Simulation summary

[HSE] m-HfO2, Rh-on-Hf substitution (Rh_Hf), total magnetization (μB): 2 for q = +1, 1 for q = 0 (remark: the spin is unsure): mass-weighted atomic displacement between the relaxed +1 and 0 charge states = 2.34 amu^½ Å, ΔR_max between charge states +1 and 0 = 0.15 Å
[HISS] alpha-quartz O2Si, P–vacancy complex (P_Si–V_O), M_tot = 1 μ_B at q = 0, M_tot = 0 μ_B at q = -1, metastable state at q = -1: mass-weighted atomic displacement between the relaxed 0 and -1 charge states = 3.24 amu^½ Å, ΔR_max between charge states 0 and -1 = 0.38 Å
[r²SCAN] diamond cubic Si (space group Fd-3m), interstitial vanadium (V, which isn't a vacancy), net spin 3 μB at charge +2 and 4 μB at charge +1 (remark: this level is far from its measurements): mass-weighted atomic displacement between the relaxed +2 and +1 charge states = 0.40 amu^½ Å, ΔR_max between charge states +2 and +1 = 0.02 Å
[HSE] beta-Si3N4 (space group P63/m), Rh on Si's site, net spin 1 μB at charge -2 and 0 μB at charge -3, in a metastable form at charge -2 (remark: one charge is never the lowest (negative U); the spin is unsure): mass-weighted atomic displacement between the relaxed -2 and -3 charge states = 8.75 amu^½ Å, ΔR_max between charge states -2 and -3 = 1.17 Å